formula; system; theory; ionization energy [eV]
Cs2NF; slab model of the (100) surface, around 7 Å in thickness, indices relative to the ordered structure's axes; PBEsol; 4.10